AsTeS₅ in P1 was studied in r2SCAN+rVV10, where its compression modulus equals 10 GPa.